{"compound": "cubic Dy₆Ni₁₆Si₇", "space_group": "Fm3̄m", "system": "species: Ni", "method": "r2SCAN", "energy released upon reaction with solid Ni [eV per Ni atom]": 0.35, "weight gain in the first step of nickel uptake [%]": 16.7}